Simulation summary

[r²SCAN] Si2N2O (Cmc21), F on O's site next to a vacancy of Si (remark: the host may rearrange around F_O–v_Si(+1); the host may rearrange around F_O–v_Si(0)): trap level E_t − E_v (0/+1) = 1.81 eV
[r²SCAN+rVV10 with HSE06 band edges] Sn₂P₂Se₆ (tin selenohypodiphosphate) (P2₁/c), vacant selenium site, Wyck. 4e, frac. coords [0.1, 0.19, 0.94]: trap level E_t − E_v (0/+2) = 0.13 eV, trap depth E_c − E_t (0/+2) = 1.58 eV, trap level E_t − E_v (-2/0) = 1.38 eV, trap depth E_c − E_t (-2/0) = 0.33 eV
[HSE06] KSi2P3 (C2/c), Si vacancy, site 4e at 0 0.06 0.25: trap level E_t − E_v (0/+2) = 0.23 eV, trap depth E_c − E_t (0/+2) = 1.45 eV, trap level E_t − E_v (-2/0) = 1.66 eV, trap depth E_c − E_t (-2/0) = 0.02 eV
[r²SCAN with HSE06 band edges] PbTiO3 (C2/c), interstitial O (remark: further charges may be stable): trap level E_t − E_v (-2/0) = 1.79 eV, trap depth E_c − E_t (-2/0) = 2.07 eV
[HSE06] InS (indium monosulfide) (R3m), nitrogen substitutional on sulfur, Wyck. 3a, frac. coords. 0 0 0.29: acceptor ionization energy (-1/0) = 0.71 eV, trap depth E_c − E_t (-1/0) = 0.95 eV
[DD-RSH-CAM] C₁₃H₁₁ClCuN₃ (Cmc2₁), sulfur substitutional on chlorine (remark: further charges may be stable): acceptor ionization energy (-1/0) = 2.95 eV, trap depth E_c − E_t (-1/0) = 0.59 eV
[r²SCAN with HSE06 band edges] STeZn₂ (Cm), chromium substitutional on zinc, Wyck. 2a, frac. coords. 0 0 0: trap level E_t − E_v (0/+1) = 0.31 eV, donor ionization energy (0/+1) = 1.79 eV, acceptor ionization energy (-1/0) = 1.50 eV, trap depth E_c − E_t (-1/0) = 0.60 eV
[r²SCAN with HSE06 band edges] Ag₂InO₄Sc (P3̄m1), vacant scandium site (remark: further charges may be stable): trap level E_t − E_v (-1/+1) = 0.23 eV, trap depth E_c − E_t (-1/+1) = 1.95 eV, trap level E_t − E_v (-3/-2) = 1.32 eV, trap depth E_c − E_t (-3/-2) = 0.85 eV
[r²SCAN with HSE06 band edges] Ca2VO4Cl (Pbcm), Ca on V's site: trap level E_t − E_v (+2/+3) = 0.95 eV, trap depth E_c − E_t (+2/+3) = 3.98 eV, trap level E_t − E_v (+1/+2) = 1.40 eV, trap depth E_c − E_t (+1/+2) = 3.53 eV, trap level E_t − E_v (0/+1) = 1.66 eV, donor ionization energy (0/+1) = 3.27 eV
[r²SCAN+rVV10 with HSE06 band edges] CuPSe₅Ti (P1̄), bromine substitutional on selenium, on the 2i (0.06, 0.23, 0.53) site: trap level E_t − E_v (0/+1) = 0.27 eV, donor ionization energy (0/+1) = 0.67 eV
[HSE06] AsFSrZn (P4/nmm), vacant zinc site: trap level E_t − E_v (-2/-1) = 0.16 eV, trap depth E_c − E_t (-2/-1) = 1.34 eV
[r²SCAN+rVV10 with HSE06 band edges] AgAuTeSe3 (P21/m), Au vacancy (remark: further charges may be stable): trap level E_t − E_v (-1/+1) = 0.15 eV, trap depth E_c − E_t (-1/+1) = 0.07 eV